Fe4Co2SiGe (space group P-4m2), +2.25% shear strain between [001] and [100]
functional: optPBE-vdW
calculated VBM–CBM gap: 0.0 eV

tetragonal NaGeO (space group I4/mmm, no. 139)
functional: PBEsol
calculated VBM–CBM gap: 0.0 eV